DFT results

Within r²SCAN, Ruddlesden–Popper K$_{3}$Cd$_{2}$F$_{7}$ [I4/mmm] is found to have a conduction-band effective mass of 0.55 m₀. CuWO$_{3}$F$_{2}$ [P2$_{1}$/m] was studied in r²SCAN, where its conduction-band effective mass equals 20.00 m₀.